Within DFT-r2SCAN, V_O near the a-Al₂O₃/a-SiO₂ interface (6.1 Å into the amorphous SiO2 from interface 1, total charge +1, reaction: among the atoms of Si-H-Si, a step that breaks Si-H and forms O-H) (remark: one path at one site in one model; may include a change elsewhere in the stack; not checked against measurements) is found to have an energy difference between final and initial states, E_f − Ei of 2.19 eV.